First-principles data

r²SCAN+rVV10 run on KTbS2 (R-3m) finished: isochoric specific heat at 298 K = 0.357 J/(g K)
r²SCAN run on KZn4Sb3O12 (R3) finished: isochoric specific heat at 298 K = 0.444 J/(g K)
r²SCAN run on inverse spinel Zn2SnO4 (Imma) finished: isochoric specific heat at 298 K = 0.437 J/(g K)
r²SCAN run on K2NaCuF6 (Fm-3m) finished: isochoric specific heat at 298 K = 0.784 J/(g K)
r²SCAN+rVV10 run on BPS4 (I222) finished: isochoric specific heat at 298 K = 0.676 J/(g K)
r²SCAN run on Zn2VO3(PO4) (Cm) finished: isochoric specific heat at 298 K = 0.595 J/(g K)
r²SCAN+U run on FeNbF6 (P-1) finished: isochoric specific heat at 298 K = 0.647 J/(g K)
r²SCAN+rVV10 run on Ba2SiSe4 (P2_1/m) finished: isochoric specific heat at 298 K = 0.265 J/(g K)
r²SCAN run on Ag2SiS3 (Cmc2_1) finished: isochoric specific heat at 298 K = 0.391 J/(g K)
r²SCAN run on TlAlF4 (C2/c) finished: isochoric specific heat at 298 K = 0.398 J/(g K)
r²SCAN run on α-spodumene (LiAlSi2O6) finished: isochoric specific heat at 298 K = 0.847 J/(g K)
r²SCAN+rVV10 run on AgSc5Te8 (F-43m) finished: isochoric specific heat at 298 K = 0.248 J/(g K)
r²SCAN+rVV10 run on BaBiCuSe3 (P2_1/m) finished: isochoric specific heat at 298 K = 0.226 J/(g K)
r²SCAN+rVV10 run on ZrSiTe4 (Cmc2_1) finished: isochoric specific heat at 298 K = 0.226 J/(g K)
r²SCAN+rVV10 run on Na2Cd3Br8 (C2/m) finished: isochoric specific heat at 298 K = 0.309 J/(g K)
r²SCAN+rVV10 run on Al2SeS2 (I4_1md) finished: isochoric specific heat at 298 K = 0.538 J/(g K)
r²SCAN+rVV10 run on ZnIn2Te2Se2 (P1) finished: isochoric specific heat at 298 K = 0.238 J/(g K)
r²SCAN+rVV10 run on Zn2GeTe4 (I-42m) finished: isochoric specific heat at 298 K = 0.235 J/(g K)
r²SCAN run on BiScIn2O6 (R3) finished: isochoric specific heat at 298 K = 0.353 J/(g K)
r²SCAN run on Ca4SeS3 (P2/c) finished: isochoric specific heat at 298 K = 0.553 J/(g K)
r²SCAN run on Ag3Zr2F14 (P-1) finished: isochoric specific heat at 298 K = 0.528 J/(g K)
r²SCAN run on BaGa2O4 (Cmc2_1) finished: isochoric specific heat at 298 K = 0.400 J/(g K)
r²SCAN+rVV10 run on Cu4ZrTe4 (I-42m) finished: isochoric specific heat at 298 K = 0.252 J/(g K)
r²SCAN+U run on AgCoRhF6 (P312) finished: isochoric specific heat at 298 K = 0.496 J/(g K)
r²SCAN run on Zn3(AsO4)2 (P2_1/c) finished: isochoric specific heat at 298 K = 0.510 J/(g K)
r²SCAN run on La2GeS5 (P2_1/c) finished: isochoric specific heat at 298 K = 0.357 J/(g K)
r²SCAN run on Ba2Ca(BO3)2 (R-3m) finished: isochoric specific heat at 298 K = 0.444 J/(g K)
r²SCAN run on chalcopyrite BeSnAs2 finished: isochoric specific heat at 298 K = 0.314 J/(g K)
r²SCAN+rVV10 run on Te2Se (R3m) finished: isochoric specific heat at 298 K = 0.219 J/(g K)
r²SCAN+rVV10 run on Cs2Ga2As2O (C2/m) finished: isochoric specific heat at 298 K = 0.285 J/(g K)
r²SCAN+U run on V2O3F (Cmcm) finished: isochoric specific heat at 298 K = 0.657 J/(g K)
r²SCAN+rVV10 run on Nb3SeI3Br4 (P3m1) finished: isochoric specific heat at 298 K = 0.247 J/(g K)